Simulation summary

compound, space group, system, functional, result
Lu2GeMoO8, I-4, on the lattice of La2GeMoO8, HSE06, calculated direct band gap 3.704 eV
Mg2CdZnO4, P-4m2, +2% biaxial strain in the (001) plane, SCAN, atomic volume 12.8 Å^3/atom